Calculated properties

[DD-RSH-CAM] ferroelectric LiTaO3 (R3c), Se on O's site: (4+/2+) defect level above the top of the valence band = 3.19 eV, (4+/2+) defect level below the bottom of the conduction band = 3.35 eV, (2+/0) defect level above the top of the valence band = 3.73 eV, (2+/0) defect level below the bottom of the conduction band = 2.81 eV
[HSE06 hybrid DFT] a Si dangling bond (backed by two Si and one O) near the interface of SiO2 on Si(001) (model 3), 0.7 Å into the Si from interface 2, total charge -1, reaction: Si-H + H in a bond of the channel → bare Si + H2 (remark: one path at one site in one model; the bonds that change differ from those named; the products have a lower arrangement; this method missed its lab check): reaction energy = 0.87 eV
[r2SCAN meta-GGA] non-crystalline In–Ga–Zn oxide with [In]:[Ga]:[Zn] = 5:1:3, metal with a share of the trapped electrons at interstitial H (charge -1; with two electrons trapped on metals) (remark: such values missed their lab check, which had only other elements; a learned potential made the glass; most sites may ionize in a larger cell; some sites aren't minima in HSE06; most sites include a lasting rearrangement of the glass; most sites are probably less stable than at charge +1): average absolute ¹¹⁵In quadrupole coupling constant C_Q over 32 sites occupied by In = 233 MHz, smallest ¹¹⁵In NMR quadrupolar coupling magnitude C_Q among 32 sites where the atom in question is indium = 77 MHz, ¹¹⁵In C_Q magnitude (max. of 32 In sites) = 422 MHz, spread (1 s.d.) in the absolute value of the nuclear quadrupole coupling constant C_Q of ¹¹⁵In among 32 sites where the atom is indium = 83 MHz, unsigned ¹¹⁵In QCC (C_Q), avg. of the 8 sites with In–O CN of 3 = 314 MHz, unsigned ¹¹⁵In QCC (C_Q), avg. of the 17 sites with In–O CN of 4 = 209 MHz
[TASK] Al replacing Hf near the interface of an amorphous HfO2 layer on amorphous Al2O3, at a depth of 1.1 Å in amorphous HfO2 from interface 2, 6-fold coordinated by O (remark: one site in one model; the glass itself may hold the carrier; includes a wider rearrangement of the stack; involves a charge at which the stack's own anions bond to each other; not converged with the cell's size; the same calculation in HSE06 missed its lab check): +1/-1 trap level above the valence band edge of amorphous HfO2 = 0.15 eV
[r2SCAN+rVV10 with PBEsol's Born charges and ε∞] perovskite SrZrO3 with 1 Mg for Zr and 1 W for Zr in 8 formula units, lowest arrangement found, stress-free, space group P-1, pseudocubic axes a ≤ b ≤ c, single domain at 0 K and fixed strain (remark: this method missed its lab check): static relative permittivity ε_r (lowest principal value) = 33.3, middle eigenvalue of the static dielectric tensor = 41.2, static relative permittivity ε_r (maximum principal value) = 54.2
[r2SCAN ΔSCF on HSE06 geometries] nitrided 4H-SiC(11-20)/SiO2 stack, Si atom (bonded to 1 H at 1.48 Å, 1 N at 1.81 Å and 2 C at 1.82 to 1.92 Å; 5.7 Å from the defect's centre; 0.7 Å into the 4H-SiC from the interface) at interstitial H (charge -1; 2.4 Å into the amorphous SiO2 from the interface) in a stack (remark: atoms' shifts narrowly missed their lab check; one small model of the interface; the frozen core made Si's shifts 12% too large in test molecules): XPS binding-energy shift of Si 2p from the same atom's defect-free value = -0.98 eV
[DD-RSH-CAM] zinc-blende AlP, Mn_Al: d_min(Mn–P), q = +1 = 2.45 angstrom, off-center displacement of Mn (charge state +1) = 0.02 angstrom, d_min(Mn–P), q = 0 = 2.45 angstrom, off-center displacement of Mn (charge state 0) = 0.00 angstrom, d_min(Mn–P), q = -1 = 2.47 angstrom, off-center displacement of Mn (charge state -1) = 0.02 angstrom
[HSE06 hybrid DFT] α-Al2O3 (R-3c), C on O's site next to C on O's site, charge +1, spin 1/2, about C1 symmetry, nucleus: Al with 5 O at 1.83 to 2.06 Å and 1 C at 2.09 Å, 2.09 Å from the atom with the most spin (remark: the isotropic part lacks core polarization): aluminum-27 A-tensor principal value closest to zero = 124 MHz, aluminum-27 A-tensor principal value ranked second by magnitude = 124 MHz, largest-magnitude principal value of the ²⁷Al hyperfine tensor = 157 MHz
[transition-state theory with Eckart tunneling on r2SCAN-D4//ωB97X-D3(BJ)] the gas-phase abstraction Pt(CH3)2(cod) + NH2 → Pt(cyclo[CH2CH2CHCHCH2CHCHCH])(CH3)2 + NH3, cod: 1,5-cyclooctadiene (remark: not checked against measurements): log₁₀ of the rate coefficient in cm³ molecule⁻¹ s⁻¹ at 100 °C in the high-pressure limit = -12.1, log₁₀ of the rate coefficient in cm³ molecule⁻¹ s⁻¹ at 200 °C in the high-pressure limit = -12.3, log₁₀ of the rate coefficient in cm³ molecule⁻¹ s⁻¹ at 300 °C in the high-pressure limit = -12.4, log₁₀ of the rate coefficient in cm³ molecule⁻¹ s⁻¹ at 400 °C in the high-pressure limit = -12.4
[HISS] V_As + F near the Al2O3/In0.5Ga0.5As(001) interface with cation termination, 2.0 Å deep in In0.5Ga0.5As, from interface 1 at its cation-terminated top (001) face bordering Al2O3 (remark: one site in one model; includes a wider rearrangement of the stack; not checked against measurements): passivation energy referenced to molecular F2 (negative = exothermic, E_F at mid-gap of In0.5Ga0.5As) = -3.67 eV, ΔE_pass for HF → 1/2 H2 passivation (exothermic < 0), E_F at midgap of In0.5Ga0.5As = -0.63 eV
[DD-r2SCAN] β-Ga2O3 (C2/m), O_i, net spin moment: 1 μB for charge -1, 0 μB for charge -2, metastable defect configuration for charge -2 (remark: one charge is never the lowest (negative U); such values missed their lab check): Franck–Condon shift d_FC in charge state -1, from the geometry of charge state -2 = 2.20 eV, Franck–Condon shift d_FC in charge state -2, from the geometry of charge state -1 = 2.44 eV
[HSE06 hybrid DFT] polar orthorhombic HfO2 (Pca21), (F_O + Sc_Hf) complex, charge -1, spin 1/2, on the O site with 3 Hf at a mean 2.10 Å, about C1 symmetry, nucleus: Hf with 7 O at 2.04 to 2.26 Å, 3.25 Å from the atom with the most spin (remark: hardly checked against measurements for such a metal; this charge is never the stable one; the electron may be partly the host's own; the orbital term is left out, and may be large; the isotropic part lacks core polarization): A_iso(¹⁷⁷Hf) = -0.52 MHz, ¹⁷⁷Hf dipolar HFC A_dip (A∥ = A_iso + 2A_dip) = 8.30 MHz
[r2SCAN ΔSCF] Al1 N1, (Li_Al + Ti_Al) complex, charge -1, atom: Ti with 4 N at 1.83 to 1.99 Å, part of the defect (remark: such values missed their lab check, which had only other elements): Ti 2p core-level binding energy shift relative to substitutional Ti on the Al site in charge state +1 = -1.23 eV, initial-state contribution to the Ti 2p core-level shift relative to substitutional Ti on the Al site in charge state +1 = -1.24 eV, final-state screening term in ΔE_B(Ti 2p) relative to Ti_Al(q = +1) = 0.01 eV
[r2SCAN molecular dynamics] bare (100) face of Cu, one impact of a neutral 25 eV Ar atom, incident at 90° to the surface plane, undeflected path 0.95 Å from one Cu and 1.75 Å from a second, both in the topmost layer, target temperature 0 K, depth increasing inward from the highest host atom (remark: one trajectory, not a mean): depth coordinate of the projectile at time 35.8 fs = -0.66 angstrom, depth coordinate of the projectile at time 48.7 fs = -0.47 angstrom, depth coordinate of the projectile at time 87.3 fs = -1.41 angstrom, depth coordinate of the projectile at time 103.9 fs = -2.05 angstrom, depth coordinate of the projectile at time 120.1 fs = -2.69 angstrom, depth coordinate of the projectile at time 152.6 fs = -3.96 angstrom
[r2SCAN meta-GGA] non-crystalline In–Ga–Zn oxide with [In]:[Ga]:[Zn] = 3:1:2, Zn atom (bonded to 4 O; 3.48 Å from the defect) at an O vacancy with one H 3.6 Å away (charge -1; as H on metal; the missing O was bonded to 3 In and 1 Ga; the metals nearest to the vacant site are Zn at 1.5 Å, Ga at 1.6 Å, In at 2.5 Å, Zn at 2.8 Å and Zn at 3.5 Å) (remark: such values missed their lab check; a learned potential made the glass; it may ionize in a larger cell; metals trap two of the electrons, and in HSE06 such forms are almost never as stable as charge +1): ⁶⁷Zn quadrupolar coupling constant C_Q = 17.1 MHz, EFG asymmetry parameter η = 0.39
[rev-vdW-DF2] bare (110) surface of NiAl, ordered monolayer of the thiol C7H8S (R-SH → RS* + ½ H2, R = benzyl), areal density 4.33 nm⁻², 2-molecule supercell (remark: this kind of calculation missed its lab check; such tilts were far too large): average chain tilt angle with respect to the surface normal = 30 °
[ωB97M-V//r2SCAN+rVV10] SiH(NMe2)3 adsorbed on 4H-SiC(0001), with one H on each top Si atom, molecular adsorbate, areal density 1.02 nm⁻² (remark: not checked against measurements): adsorption energy E_ads (negative = exothermic) = -0.60 eV
[DD-PBE0 on HSE06 geometries] sinoite (Si2N2O), Sc_Si, charge +1, spin 1, about C1 symmetry, nucleus: O with 2 Si at 1.61 to 1.64 Å, 2.64 Å from the atom with the most spin: a_iso(¹⁷O) = -6.58 MHz, A_dip(¹⁷O) (A∥ = A_iso + 2A_dip) = -2.25 MHz, nuclear quadrupole coupling constant of ¹⁷O = -5.29 MHz, net spin within the atom's Voronoi cell = 0.023 electrons
[r2SCAN+rVV10] amorphous SiO2 with one OH group to six Si (modelled as Si36O75H6), reaction Si-O + CH3OH → Si-OCH3 + H-O of one molecule with one Si-O bond, at one 1.63 Å bond picked for a low transition state, with the attacked Si bonded to 4 O, and the leaving O to 2 Si at an angle of 138° to the bond (remark: barely checked against measurements; the glass is a bond-switching model; probably about 0.2 eV too low, to judge by coupled cluster on molecules): ΔE‡ (relative to the separated gas molecule and glass) = 0.10 eV, E_TS − E(lowest state of the molecule beside the bond) = 0.76 eV
[HSE06 ΔSCF on r2SCAN+rVV10 geometries] clean Si(111) 2×2, adatom/rest-atom reconstructed, Cl atom (bonded to Si of the surface) of reacted BCl3 (split into BCl2 (on Si) and Cl (on Si)), areal coverage of 0.65 per square nanometer (remark: its lab check passed, but had no case like this; the real surface's full reconstruction is left out; other products may be lower): BE(Cl 2p3/2) relative to E_vac of the surface prior to adsorption (single-line experimental calibration) = 203.95 eV
[DD-PBE0 on HSE06 geometries] A-La2O3, (Hf_La + V_La) complex, charge +1, spin 1/2, about C1 symmetry, nucleus: La with 8 O at 2.29 to 2.95 Å, 2.79 Å from the atom with the most spin (remark: a lower, rearranged state exists): net spin within the atom's Voronoi cell = 0.000 electrons
[r2SCAN+rVV10] PtSe2 monolayer on a polar CuBiP2Se6 monolayer, √3×√3 on 1×1 cells, rotated by 30°, the polar layer strained to fit (remark: not checked against measurements): ε_biax(CuBiP2Se6 layer) = -2.62 %, size of the electrostatic potential jump across an isolated CuBiP2Se6 layer strained to this lattice = 0.306 V, ε_biax(PtSe2 layer) = 0.00 %
[r2SCAN ΔSCF] rutile GeO2, (Sb_Ge + V_Ge) complex, charge -3, atom: O with 1 Ge at 1.77 Å and 1 Sb at 1.86 Å, 1.9 Å from the defect (remark: such values missed their lab check): ΔBE(O 1s) vs. defect-free bulk = -2.10 eV, initial-state O 1s binding-energy shift with respect to the pristine crystal = -2.21 eV, core-hole screening component of the oxygen 1s XPS chemical shift vs. the defect-free crystal = 0.11 eV
[RPBE on rescaled rev-vdW-DF2 geometries] penetration of atomic sulfur into the silicon-terminated (111) surface of C54-phase TiSi2, lattice labelled with a < b < c, θ = 1.5 S atoms nm⁻², penetration from the preferred surface site to the preferred site no more than 2.15 Å deep (remark: not checked against measurements; the clean surface is partly reconstructed; the saddle leads to a state with a displaced host atom): overall activation energy (no ZPE) = 3.57 eV
[optB88-vdW//rev-vdW-DF2] reaction SiH3CH3* → CH3* + SiH3* on Si-terminated Mo3Si(110) precovered with 7.4 CH3 per nm², supercell area of 1.35 nm² (remark: the same calculation in rev-vdW-DF2 missed its lab check on clean surfaces' barriers; the layer rearranges into a lower form than its reference; the layer has a lower arrangement that the search missed; the layer rearranges into a higher form than its reference, and a lower one may exist): transition-state energy relative to the separately adsorbed products = 0.33 eV
[r2SCAN meta-GGA] amorphous gallium zinc oxide with an atomic Ga:Zn ratio of 1:1, O atom (of those within 4 Å) whose 1s level changes most at an O vacancy (charge 0) (remark: such values missed their lab check; a learned potential made the glass; some sites include a lasting rearrangement of the glass): site-averaged ¹⁷O quadrupolar coupling magnitude abs(C_Q) over 4 sites bonded to 3 Ga = 5.54 MHz, ¹⁷O NMR quadrupolar coupling magnitude abs(C_Q), averaged over the 6 sites with 1 O–Ga and 2 O–Zn bonds each = 5.02 MHz, ¹⁷O NMR quadrupolar coupling magnitude abs(C_Q), averaged over the 5 sites with 1 O–Ga and 3 O–Zn bonds each = 2.91 MHz
[r2SCAN+rVV10] α-cristobalite SiO2(101) with 4.9 single silanols per nm², band of the C-C stretch of CH3 bonded to C (mixed with the rock of CH3 bonded to C; the lower in wavenumber of 2 such; 4 modes per cell) at the reacting site after the step O-H* + Hf(NEt2)4 → O-Hf(NEt2)3* + HNEt2, 1.6 nm² cell (remark: the product may have lower forms): mean length of the bonds involved in the stretch = 1.525 angstrom, k_∥ (Cartesian, interatomic, along the bond) = 17.6 eV/Å², share of the assigned vibration in the band = 40 %
[r2SCAN meta-GGA] amorphous gallium zinc oxide with an atomic Ga:Zn ratio of 2:1, Ga atom (bonded to 4 O; 3.98 Å from the defect) at interstitial H (charge +1; as a hydroxyl; nearest metals Zn at 2.3 Å, Ga at 2.4 Å, Zn at 2.8 Å, Ga at 3.0 Å and Ga at 3.1 Å) (remark: not checked against measurements; a learned potential made the glass; without the cell's charged background, about 0.2 eV higher per unit of positive charge; with the core hole its sign may differ): Ga 1s binding energy shift without final-state effects, relative to the Ga average in the defect-free film = -0.25 eV, defect-induced initial-state shift in the Ga 1s binding energy of the same atom = -0.07 eV
[CCSD(T)//ωB97X-D3(BJ)] gas-phase dissociation RuCpEt → RuCp + C2H5 (remark: not checked against measurements; some of this molecule's thresholds have a large triples correction): bond dissociation energy at 0 K = 3.30 eV
[r2SCAN+rVV10] a 3-atom W cluster on Ru(0001), with a full layer of H in fcc hollows, lowest form found, including any reaction with the surface (remark: this method missed its lab check; it reacts with the surface, and a lower structure may well be missing): island binding energy per atom with respect to well-separated adatoms (> 0 if bound) = 1.32 eV
[r2SCAN meta-GGA] amorphous In-Ga oxide (In:Ga = 1:2), Ga atom (bonded to 4 O; to 5 O without the defect; 3.70 Å from the defect) at interstitial H (charge +1; as a hydroxyl; nearest metals Ga at 2.4 Å, In at 2.6 Å, In at 2.7 Å, In at 2.9 Å and Ga at 3.1 Å) (remark: not checked against measurements; a learned potential made the glass; without the cell's charged background, about 0.2 eV higher per unit of positive charge; with the core hole its sign may differ): Ga 1s binding energy shift without final-state effects, relative to the Ga average in the defect-free film = 0.21 eV, defect-induced initial-state shift in the Ga 1s binding energy of the same atom = 0.05 eV
[LAK with a full core hole on r2SCAN geometries] non-crystalline In–Ga–Zn oxide with [In]:[Ga]:[Zn] = 10:1:1, O atom (neighbours Ga at 1.91 Å (which has 5 O), In at 2.07 Å (5 O), In at 2.25 Å (6 O)), pristine, quenched model 6, 1 eV broadening, energies calibrated against the measured ZnO peak (remark: such values missed their lab check; a learned potential made the glass): leading-edge position of the O K-edge XAS at σ_abs = 0.25 Mb = 531.46 eV, O K-edge XAS centroid (528–548 eV) = 538.41 eV, E_peak (O K-edge XAS, peak 1 of 2) = 533.2 eV, energy of the 2nd of 2 maxima in the oxygen K-edge X-ray absorption spectrum = 537.3 eV